First-principles data

When Sn$_{2}$Ge$_{5}$Si in P3m1, #156 (-1.5% [0001] uniaxial strain) is calculated with r²SCAN, the mean lateral strain ε$_{lat}$ is 0.310 %.